Simulation summary

According to TM, a (010)-oriented surface of Ir2Rh3 [P21/m, No. 11] (5.7 Å film) has a work function Φ of 5.16 eV.
At the r2SCAN level, a (010)-oriented surface of La3Pt2Ge4 [C2/m, No. 12] (8.7 Å film) shows a work function Φ of 3.68 eV.
At the optB88-vdW level, a (100)-oriented surface of YMnPdSi2 [I-4m2, No. 119] (8.0 Å film) shows a work function Φ of 4.07 eV.
According to HSE06, the (100) surface of Ni5Ga2Si [I4/mmm] (5.4 Å film) has a work function Φ of 4.75 eV.
At the HSE06 level, the (101) surface of Sc5RhGa4 [P4/mmm] (12.9 Å film) shows a work function Φ of 3.39 eV.
At the N12 level, a (001)-oriented surface of Nb8Fe [Fmmm, No. 69] (13.6 Å film) shows a work function Φ of 4.30 eV.
According to r2SCAN+rVV10, the (001) surface of Ni2AuCu8 [C2/m] (5.5 Å film) has a work function Φ of 4.55 eV.
According to HSE06, a (10-10)-oriented surface of Sc3IrGa5 [P-62m, No. 189] (11.4 Å film) has a work function Φ of 3.60 eV.
At the HSE06 level, a (101)-oriented surface of TaPt [P4/mmm, No. 123] (4.6 Å film) shows a work function Φ of 4.73 eV.
According to r2SCAN, the (100) surface of BaAu2GaAl [I-4m2] (4.5 Å film) has a work function Φ of 3.35 eV.
According to rev-vdW-DF2, the (11-20) surface of LaYS2 [R-3m] (7.9 Å film) has a work function Φ of 2.88 eV.
At the optB88-vdW level, a (10-11)-oriented surface of Co4Pd [R-3m, No. 166] (8.8 Å film) shows a work function Φ of 4.51 eV.